Calculated properties

When Ni2ZnSn4 (space group R-3m) is calculated with PBEsol (remark: without LO-TO splitting), the highest phonon wavenumber at q = 0 (without LO–TO splitting) is 213 cm⁻¹.
We ran optB88-vdW on CB4Cl6O (space group R3m) (remark: without LO-TO splitting) and found that its highest phonon wavenumber at q = 0 (without LO–TO splitting) is 2074 cm⁻¹.
When GaAlP2 (space group P3m1) (biaxially strained by +1% in the (0001) plane) is calculated with PBEsol (remark: without LO-TO splitting), the highest phonon wavenumber at q = 0 (without LO–TO splitting) is 427 cm⁻¹.
When Ga3AlAsBi3 (space group Pmm2) is calculated with PBEsol (remark: without LO-TO splitting), the highest phonon wavenumber at q = 0 (without LO–TO splitting) is 309 cm⁻¹.
When Cs2MoI6 (space group P-3m1) is calculated with PBEsol (remark: without LO-TO splitting), the highest phonon wavenumber at q = 0 (without LO–TO splitting) is 184 cm⁻¹.
When Na4NiO4 (space group C2/m) is calculated with PET-OMat-S (machine-learned potential) (remark: without LO-TO splitting), the highest phonon wavenumber at q = 0 (without LO–TO splitting) is 622 cm⁻¹.
When NaBaAgSnS4 (space group I-4) is calculated with r2SCAN (remark: without LO-TO splitting), the highest phonon wavenumber at q = 0 (without LO–TO splitting) is 348 cm⁻¹.
We ran rev-vdW-DF2 on BaAs2O4 (space group R-3m) (remark: without LO-TO splitting) and found that its highest phonon wavenumber at q = 0 (without LO–TO splitting) is 796 cm⁻¹.